Calculated properties

compound	symmetry	method	remark	highest-frequency Γ mode without LO–TO splitting [cm⁻¹]
MgRuIn	Pmmm	HSE06	without LO-TO splitting	310
Al2In3N5	Imm2	r²SCAN	without LO-TO splitting	720